| Formula | Space group | Case | Theory | Remark | Result |
|---|---|---|---|---|---|
| baddeleyite-type HfO₂ | - | Te(O) defect, on O bonded to 3 Hf at 2.08 Å on average, magnetization 1 μB per cell at charge +1 and 0 μB per cell at charge 0 | r²SCAN | it has rearranged away from the named sites; one charge is never the lowest (negative U) | ΔQ (+1/0) 3.48 amu^½ Å; ΔR_max between charge states +1 and 0 0.19 Å |
| Al-doped (112̄3)[11̄00] symmetric tilt GB in hcp Ru | - | solute coverage of one atom per 0.83 nm² | r²SCAN | not checked against measurements; the host has moments that may be an artifact | ΔE_seg,FS from substitutional bulk Ru, minimum-energy site on either fracture surface, negative if bound -1.41 eV |
| O_i in low-density a-InGaZnO₄ (ρ = 4.75 g/cm³) | - | peroxide site, bond lengths at q = 0: O(1)–Ga 1.91 Å, O(1)–Zn 2.03 Å, O(2)–Ga 1.89 Å, O(2)–Zn 2.20 Å | DD-PBE0 | a learned potential made the glass; not checked against measurements, and a related check on crystals missed; a single hole may be bound too weakly; one site in one model; a lower form of another sort isn't counted | E_CBM - E(0/−1) 1.06 eV; E_CBM - E(−1/−2) 2.14 eV; acceptor ionization energy (0/−1) 3.21 eV; E(−1/−2) - E_VBM 2.13 eV |
| AlSb | F4̄3m | Al-site Zn at the (111) ISF, net charge -1 e | PBEsol on rescaled r²SCAN geometries (VASP) | not checked against measurements; uncertain by about 0.005 eV from the potential step across the fault | dopant segregation energy at the site closest to the fault plane, taken from the side of the polar fault with the lower dopant energy, negative values meaning segregation is favored 0.020 eV; minimum segregation energy over sites near the planar fault, for the side of the polar fault on which the defect has the lower energy, negative if bound to the fault 0.006 eV |
| V_O–F complex near the a-HfO₂/a-InGa₃Zn₂O₈ interface | - | d_int = 2.5 Å (in a-InGa₃Zn₂O₈, from interface #1) | HSE | one site in one model | net magnetic moment (spin only) in charge state +1 0.00 μB; d_min of the F atom (bond to Ga, q = +1) 1.858 Å; intrinsic atomic orbital (IAO) partial charge of F in charge state +1 -0.48 e |
| a-Si₃N₄ with 4.3 NH₂/nm² and 4.3 NH/nm² | - | reaction [C6H4N3]* + MoO2Cl2 → Cl* + [C6H4N3]MoO2Cl at a full inhibitor layer of benzotriazole (bound by benzotriazole + NH2* → C6H4N3* + NH3; 3.4 per nm²), less one molecule per cell,, 1.16 nm² surface unit cell, gas-phase pressure of 10 Pa | transition-state theory on HSE06-D3(BJ)//r²SCAN+rVV10 | not checked against measurements; from a constrained structure, not a true saddle; its edge-sharing tetrahedra may be unusually reactive; one patch of a glass that a learned potential made; the slab has a lower form; with estimated vibrations | log10(r_net / s⁻¹) per site at 250 °C, competing reactions neglected 0.2; log10(r_net / s⁻¹) per site at 400 °C, competing reactions neglected 0.3; log10(r_net / s⁻¹) per site at 550 °C, competing reactions neglected 0.3 |
| the gas-phase reaction TiCp2Me2 + NH3 → TiCpMe2(NH2) + CpH | - | - | r²SCAN-D4//PBE0-D3(BJ) | not checked against measurements | enthalpy change of the reaction at 298 K 64.7 kJ/mol |
| amorphous In-Zn oxide (In:Zn = 1:1) | - | O atom (bonded to 2 In and 1 Zn; 3.79 Å from the defect) at an O vacancy holding one H (charge +1; as H on metal; the missing O was bonded to 4 In; nearest metals In at 2.1 Å, In at 2.2 Å, In at 2.8 Å, Zn at 3.2 Å and In at 3.2 Å) | r²SCAN | not checked against measurements; a learned potential made the glass; includes a lasting rearrangement of the glass; without the cell's charged background, about 0.2 eV higher per unit of positive charge; with the core hole its sign may differ | ΔEB(O 1s, initial state) with respect to the pristine-film O average -0.63 eV; O 1s binding energy shift in the initial-state approximation, relative to the same atom without the defect -0.04 eV |